Simulation summary

When BaPd2InAl (space group P4/nmm) is calculated with mBEEF (remark: doubtful: it includes the strain energy of another functional's geometry), the formation energy is -0.77 eV/atom.

We ran DFT (PBEsol) on ZrTa2NbN4 (space group P-6m2, no. 187) and found that its density of states within about 0.2 eV of the Fermi level is 0.209 states/eV per atom, its shear modulus (Hill average) is 201.2 GPa, its Young's modulus (Hill average) is 501.6 GPa, its elastic constant C11 is 612.0 GPa, its elastic constant C12 is 206.3 GPa and its elastic constant C13 is 172.2 GPa.